Calculated properties

| Crystal | Symmetry | Case | Functional | Remark | Result | experimental value |
|---|---|---|---|---|---|---|
| ZrTi2N2O | I4mm | +1.5% biaxial strain in the (100) plane | RPBE | - | cell volume per atom 11.1 Å3/atom | - |
| potassium triiodide | I4/mmm | - | LDA | doubtful: it relaxed to a cell whose proportions differ from the given one's by over 8% | formation energy -1.07 eV per atom | KI3 (phase not stated): formation enthalpy = -0.85 eV/atom (298 K) |
| HfSiC₂ | P3m1 | P3m1 ordering, 25% unlike pairs | LDA | - | computed Eg 1.03 eV | - |
| ilmenite cadmium metastannate | - | +0.8% [0001] uniaxial strain | LDA | - | average electron effective mass 0.16 m0 | - |
| HgMnSi (mercury manganese silicide) | F4̄3m | constrained to the AuMnSi lattice | SevenNet-l3i5 (machine-learned potential) | - | lowest zone-center optical phonon frequency (negative if imaginary) 188.2 cm⁻¹ | - |
| Ag₂InGaTe₄ (silver indium gallium telluride) | Fmm2 | - | LDA | - | ΔE vs. I4̄ order 13.45 meV/atom | - |
| TaNbO₅ (tantalum niobium oxide) | Pmm2 | -2% [001] uniaxial strain | PBE | - | a-axis lattice constant 3.864 Å; lattice parameter b 13.13 Å; lattice parameter c 3.873 Å; density 5.984 g/cm^3; average nearest-neighbor distance 1.906 Å; d_min(Ta–first shell) 1.899 Å | - |
| AlB₇N₈ | Imm2 | at p = 4 GPa | LDA | - | average electron effective mass 0.98 m0 | - |